When the (112) facet of orthorhombic W3Ta (Immm) is calculated with DFT (r2SCAN), the surface energy is 3.38 J/m2.